| Crystal | Symmetry | System | Functional | Remark | Result |
|---|---|---|---|---|---|
| bare Ru(0001) substrate | - | ordered monolayer of the thiol C8H18S (R-SH → RS* + ½ H2, R = octyl) | BEEF-vdW on rev-vdW-DF2 geometries | this kind of calculation missed its lab check | packing density with the lowest energy per molecule among 3.97, 4.54 and 5.29 3.97 molecules/nm² |
| clean molybdenum (110) surface | - | reaction [C2H5O]* + HfCl4 → Cl* + [C2H5O]HfCl3 at a full inhibitor layer of ethanol (bound by EtOH → C2H5O* + ½ H2; 5.9 per nm²), 1.54 nm² supercell | rev-vdW-DF2//r2SCAN+rVV10 | not checked against measurements; the separated products may be too high | E(separated products) − E(separated reactants) -0.68 eV |
| otherwise H-covered Si(001)-2×1 | - | reaction SiHCl* → Si* + HCl(g) (elimination from an adsorbed fragment; the group's Cl leaves with one of its own H atoms) bridging neighbouring atoms of two dimers in one row (Si and Si), 2.36 nm² cell | r2SCAN+rVV10 | the reference surface relaxed to a lower form | transition-state interatomic distance of the Cl–H bond made in the reaction 1.66 Å; TS bond length of the Si–Cl bond that is cleaved 2.80 Å; TS bond length of the Si–H bond that is cleaved 1.62 Å; lower bound on the imaginary frequency of the transition state 811 cm^-1 |
| CH3CHCH2 adsorbed on Si-terminated C54-TiSi2(111) | - | - | optB88-vdW//rev-vdW-DF2 | the same calculation in rev-vdW-DF2 missed its lab check | surface binding energy of the adsorbate, E$_{b}$ (negative if bound) -0.74 eV; energy of formation from CH$_{4}$(g) and H$_{2}$(g) 2.06 eV |
| isolated system of one neutral cesium atom and one neutral iridium atom | - | state: lowest found, energy reference: free atoms | scalar-relativistic LDA | not checked against measurements | potential energy of interaction with the atoms 0.9 Å apart 525.9 eV; potential energy of interaction with the atoms 1 Å apart 329.1 eV; potential energy of interaction with the atoms 1.1 Å apart 206.3 eV |
| N1 Nb2 | P$\bar{3}$1m, trigonal | silicon diffusion by exchange with a vacancy, Nb-site species + V_Nb pair, chemical-potential range cut off by elemental precipitation or spontaneous vacancies, stability against other compounds not imposed | PBEsol on r2SCAN geometries | the same calculation in r2SCAN missed its lab check; diffusion in real samples may be far faster | diffusion activation energy at the equilibrium vacancy concentration under Nb-rich conditions 5.54 eV; diffusion activation energy at the equilibrium vacancy concentration under N-rich conditions 3.93 eV |
| SiH$_{2}$* → SiH* + H* on the Sc/Si-terminated ScSi(010) surface (lattice constants c < a < b) | - | - | r2SCAN+rVV10//rev-vdW-DF2 | not checked against measurements; the program warned about an electronic state | reaction energy for separately adsorbed reactants and products -0.52 eV |
| amorphous Al$_{2}$O$_{3}$ surface with OH at an areal density of 7.2 nm⁻² | - | C atom (bonded to 2 O and C) of intact adsorbed tBuCOOH, adsorbate coverage of 0.90 per nm² | r2SCAN ΔSCF on r2SCAN+rVV10 geometries | one small patch, and a learned potential made the glass; the surface is metastable, as it has a lower form; less sure, as electrons probably drifted into a level that the hole pulls down | C 1s XPS binding energy referred to the vacuum level of the surface before adsorption and calibrated to a single measured peak 294.72 eV |
| hydroxylated ($\bar{1}$11) face of monoclinic-phase ZrO$_{2}$ bearing 4.5 bridging OH groups per square nanometer | - | C atom (bonded to H, O and 2 C) of intact adsorbed iPrOH, adsorbate coverage of 0.75 per nm² | HSE06 ΔSCF on r2SCAN+rVV10 geometries | not checked against measurements; a bond of the surface opens | core-level C 1s binding-energy shift (relative to C bonded to H, O and 2 C in gaseous iPrOH) -0.87 eV |
| InGaZnO$_{4}$ (amorphous) | - | Zn atom (bonded to 5 O; 2.80 Å from the defect) at interstitial H (charge -1; as a hydroxyl; nearest metals Ga at 2.6 Å, Zn at 2.6 Å, Zn at 2.8 Å, In at 2.9 Å and In at 3.1 Å) | DFT (r2SCAN) | such values missed their lab check; a learned potential made the glass; metals trap two of the electrons, and in HSE06 such forms are almost never as stable as charge +1 | ⁶⁷Zn quadrupole coupling C_Q (eQV_zz/h) -21.9 MHz; quadrupolar asymmetry 0.81 |
| amorphous SiO2 with 4.1 OH per nm² | - | reaction O-[C4H12NSi]* + HfCp(OMe)3 → O-Hf(C5H5)(OMe)2* + [C4H12NSi]OMe (HfCp(OMe)3 = (cyclopentadienyl)trimethoxohafnium) at a full inhibitor layer of bis(dimethylamino)dimethylsilane (bound by SiMe2(NMe2)2 + H* → SiC4H12N* + C2H7N; 2.1 per nm²), 1.45 nm² cell | ωB97M-V//r2SCAN+rVV10 | not checked against measurements; an unconfirmed saddle; one patch of a glass that a learned potential made; the slab has a lower form | apparent barrier (transition state vs. separated reactants) 0.61 eV; activation barrier relative to the adsorbed state 1.53 eV |
| transition state in the aqueous cleavage of the Si-Si bond of Si(SiH3)2(OH)-SiH3 (a cluster model of silicon) by HF | - | no further explicit waters, etchant at 1 mol/L, direct path with no adduct; at this point: Si-F forms, Si-Si breaks and H transfer | B3LYP-D4/C-PCM | - | r(Si–Si_leaving) 2.659 Å; magnitude of the imaginary vibrational frequency 1059 cm^-1; length of the forming Si–F bond 2.449 Å; ∠(forming bond, bond to LG) 72 ° |
| wurtzite AlN with Sr on 4.17% of the cation sites and Ti on 4.17% of the cation sites | - | stress-free, one quasi-random Al44Sr2Ti2N48 cell | DFT (PBEsol) | - | ε$_{⊥}$(0) relative to c at fixed strain 9.05; ε$_{33}$^S (static) 11.46 |
| adsorbate-free Rh(111) | - | C atom (bonded to H and 2 C, and to Rh of the surface; one of 6 alike) of intact adsorbed benzene, adsorbate coverage of 1.01 per nm² | r2SCAN ΔSCF on r2SCAN+rVV10 geometries | not checked against measurements | core-level C 1s binding-energy shift (relative to C bonded to H and 2 C in gaseous C6H6, after adding the adsorbate-free surface's work function) -0.88 eV; initial-state part of the C 1s shift (relative to C bonded to H and 2 C in gaseous C6H6, after adding the adsorbate-free surface's work function) 1.95 eV; final-state (screening) part of the C 1s shift (relative to C bonded to H and 2 C in gaseous C6H6, after adding the adsorbate-free surface's work function) -2.83 eV |
| a stack of SiO2 on the polar faces of GaN | - | interface 1, the Ga face, (0001), of GaN against SiO2 | DFT (r2SCAN) | one small model of the interface; the same calculation in HSE06 missed its lab check | valence band edge of GaN relative to that of amorphous SiO$_{2}$ 0.76 eV; conduction band minimum of amorphous SiO$_{2}$ relative to the GaN conduction band minimum 3.24 eV |
| Al3 V1 | I4/mmm, tetragonal | (001) slab, D022 structure, 16.5 Å slab, relaxed in the 1×1 cell, cut between atomic planes 2.06 Å apart, with Al outermost on one side and V and Al on the other, on the side cut with Al outermost, for the V atom 2.00 Å below the outermost atom | DFT (r2SCAN) | r2SCAN probably overstates the clean faces' magnetism | vertical shift from the bulk lattice site (positive towards the vacuum) 0.03 Å; in-plane displacement from the bulk position 0.00 Å; Bader effective charge Q -0.02 e; minimum V-Al distance 2.646 Å; magnetic moment on the atom 0.17 μ_B |
| gas-phase dissociative electron attachment e⁻ + GaMe2Et → GaMeEt + CH3⁻ | - | - | ωB97M-V//ωB97X-D3(BJ) | not checked against measurements | thermochemical threshold at 0 K 3.16 eV |
| a-Si$_{3}$N$_{4}$ surface at coverages of 4.3 nm⁻² for NH$_{2}$ and 4.3 nm⁻² for NH | - | etch step (*N)SiF3 + H2O(g) → *NH + SiF3(OH)(g) (H2O breaking the last Si-N back bond; once the site has reacted with 2 HF; the site also has a dative bond to *NH2), reacting Si initially bonded to three F (1.61, 1.61, 1.63 Å) and two N (1.73, 2.15 Å), breaking the 1.73 Å bond, cell area 1.16 nm² | r2SCAN+rVV10 | one patch of a glass that a learned potential made; one site of one small amorphous model; the surface is metastable, as it has a lower form | barrier ZPE correction (referenced to the adsorbed initial state) -0.06 eV; zero-point correction to the barrier measured from the separated reactants 0.02 eV; change in zero-point energy upon adsorption, before reaction 0.08 eV |
| H$_{3}$O⁺-mediated Ge–O bond hydrolysis in Ge(OH)$_{3}$–OGe(OH)$_{3}$ (GeO$_{2}$ cluster model) in aqueous solution | - | associative pathway, 3 additional explicit waters, etchant concentration 1 mol/L | LC-ωPBE-D3(BJ)/SMD//B3LYP-D4 | this method missed its lab check; in ωB97M-V/SMD it lies below a neighboring minimum, so is no barrier from that side; probably too high, as the hydronium must stay beside the bond | ΔG‡(TS1) vs. separated reactants (Ge–O formation, 25 °C) 40.6 kJ/mol; TS2 free energy referenced to the free reactants (H-transfer step, T = 25 °C) 50.1 kJ/mol |
| process e⁻ + C$_{2}$F$_{5}$Cl → CF$_{2}$Cl + CF$_{3}$⁻ (dissociative attachment, gas phase) | - | parent molecule: chloropentafluoroethane | ωB97M-V//ωB97X-D3(BJ) | not checked against measurements | thermochemical threshold at 0 K 2.19 eV |
| wurtzite-structure GaN containing 16.7 at.% zinc and 16.7 at.% zirconium relative to total cations | - | (0001) film, +2% epitaxial strain, one Ga$_{32}$Zn$_{8}$Zr$_{8}$N$_{48}$ SQS supercell | r2SCAN+rVV10 | - | cell volume per cation 24.62 Å3; axial ratio c/a 1.537; average internal parameter u 0.3907; average in-plane stress (positive = tensile, negative = compressive) 6.2 GPa |
| missing O atom with H added, near the boundary of amorphous Al$_{2}$O$_{3}$ on amorphous InGaZnO$_{4}$ | - | at a depth of 0.6 Å in amorphous Al$_{2}$O$_{3}$ from interface 1 | HISS | one site in one model; shallow levels aren't counted; the passivant doesn't stay bonded at the defect; its depth differs with its charge | charge state stable throughout the band gap of amorphous InGaZnO$_{4}$ 3 e |
| wurtzite GaN | P6$_{3}$mc, hexagonal | titanium interstitial (Ti$_\text{i}$), net magnetization 1 μB (q = +3), 2 μB (q = +2) | HISS | - | mass-weighted lattice relaxation ΔQ between the +3 and +2 charge states 7.44 amu^½ Å; maximum ionic displacement between the +3 and +2 charge states 0.75 Å |
| second transition state in the aqueous cleavage of the Si-H bond of SiH3-H by HF2⁻ | - | 3 further explicit waters, etchant at 1 mol/L, associative path; at this point: Si-H breaks and H transfer | B3LYP-D4/C-PCM | - | Si-H bond distance (bond to the leaving group) 1.779 Å; magnitude of the imaginary vibrational frequency 542 cm^-1 |
| aqueous reaction H4O6Si4 (SMILES O1[SiH]2O[SiH]3O[SiH]1O[SiH](O2)O3) + H3PO4 → H7O10PSi4 (SMILES O=P(O)(O)O[SiH]1O[SiH]2O[SiH](O)O[SiH](O2)O1) | - | undissociated species, c = 1 mol/L, pure H2O as implicit solvent only | DLPNO-CCSD(T)/CBS//B3LYP-D4 plus ωB97M-V/SMD solvation | checked against only a few measurements | ΔG$_{rxn}$ at 25 °C -54.2 kJ/mol |
| 4H-SiC | P63mc | Co on Si's site, on the hexagonal site of Si, net spin 1 μB at charge 0 and 2 μB at charge -1, in a metastable form at charge -1 | DD-r2SCAN | - | (-/0) CTL above the VBM 1.42 eV; (-/0) CTL below the CBM 2.08 eV |
| bulk Ir | Fm-3m | etch reaction Ir(s) + 2 HCOOH(g) → Ir(HCOO)2(g) + H2(g) | r2SCAN+rVV10 | - | overall reaction energy, normalised to the number of atoms removed 4.09 eV |
| reaction of adsorbed NH$_{2}$ with adsorbed O to form adsorbed NH and adsorbed OH on the Si-terminated (111) facet of CoSi$_{2}$ | - | - | harmonic transition-state theory on r2SCAN+rVV10//rev-vdW-DF2 | the same calculation in rev-vdW-DF2 missed its lab check on barriers; a lower minimum lies just before the saddle | common logarithm of the rate constant of the forward reaction in s⁻¹ per site, at 200 °C and unit coverages 6.0; common logarithm of the rate constant of the forward reaction in s⁻¹ per site, at 300 °C and unit coverages 7.5; common logarithm of the rate constant of the forward reaction in s⁻¹ per site, at 400 °C and unit coverages 8.6 |
| oxidative attack of H$_{2}$O$_{2}$ on the Si–Si bond of SiH(OH)$_{2}$–SiH$_{3}$ (a cluster representing silicon) in water | - | stepwise oxidative pathway, 1 M etchant, 3 added explicit waters | LC-ωPBE-D3(BJ)/SMD//B3LYP-D4 | this method missed its lab check | Gibbs energy change ΔG for forming the prereaction complex from the separated reactants at 25 °C 22.0 kJ/mol; ΔG$_{TS1}$ vs. isolated reactants (Si–O bond making plus 3 H transfers, T = 25 °C) 77.5 kJ/mol; G(adduct intermediate) − G(separated reactants) at 25 °C 45.9 kJ/mol; G$_{rel}$ of TS2 (Si–O formation, Si–Si and O–O scission, 2 × H transfer, 25 °C, zero at isolated reactants) 120.4 kJ/mol; G$_{rel}$ of the product complex (25 °C, reference: infinitely separated reactants) -525.0 kJ/mol |
| transition state for the gas-phase ligand-exchange reaction IrF$_{6}$ + TiCl$_{4}$ → IrClF$_{5}$ + TiCl$_{3}$F | - | quartet path | ωB97X-D3(BJ) | - | length of the forming Ti–F bond 1.77 Å; Mayer bond order between the bond-forming Ti and F atoms 0.91 |
| monoclinic HfO$_{2}$ | P2$_{1}$/c, monoclinic | sulfur replacing oxygen (S$_\text{O}$), on O bonded to 3 Hf at 2.08 Å on average, magnetization 0 μB per cell at charge +6 and 1 μB per cell at charge +5, not the lowest-energy form at charge +6 | DD-r2SCAN | it has rearranged away from the named sites; the same atoms are lower as another defect; one charge is never the lowest (negative U); an unsure charge correction; one vibration describes it poorly; such values missed their lab check | Huang–Rhys S of the final charge state +6 after a vertical transition at the geometry of charge state +5 59; ħω_eff, charge state q = +6, along the +6/+5 configuration coordinate 36 meV; Huang–Rhys S of the final charge state +5 after a vertical transition at the geometry of charge state +6 74; ħω_eff, charge state q = +5, along the +6/+5 configuration coordinate 36 meV |
| free-standing TiO$_{2}$ in the rutile structure (P42/mnm, (110) slab, thickness = 4 cation layers) | - | (2×1) surface cell of 38 Å², 2 HCl adsorbed per side | r2SCAN on r2SCAN+rVV10 geometries | not checked against measurements | surface energy per unit area (mean of both faces, relative to the crystal and free HCl at 0 K) -0.13 J m⁻²; average adsorption energy E$_{ads}$ per HCl molecule, referenced to the clean slab (negative if favourable) -0.873 eV |